## (101)-oriented alpha-cristobalite SiO2 with 4.9 Q3 Si-OH surface sites per nm², band of the antisymmetric C-H stretch of CH3 bonded to N (the lower in wavenumber of 2 such; 7 modes per cell) at the reacting site before the step O-Mo(NMe2)3* → O-MoH(NMe2)2* + MeN=CH2 (earlier: Mo(NMe2)4 binds at O-H and loses NMe2 as HNMe2), 1.6 nm² cell
r2SCAN+rVV10 results
bond length averaged over the stretching bonds: 1.099 angstrom
interatomic force constant along the bond axis, from the Cartesian Hessian: 28.3 eV/Å²

## H-saturated Si(100)-2×1 (two H per dimer, one on each Si), band of the Si-H stretch of SiH bonded to three Si (3 modes per cell) at the reacting site before the step Si-H* + Hf(NEt2)4 → Si-Hf(NEt2)3* + HNEt2, 1.2 nm² cell
r2SCAN+rVV10 results
bond length averaged over the stretching bonds: 1.493 angstrom
interatomic force constant along the bond axis, from the Cartesian Hessian: 16.1 eV/Å²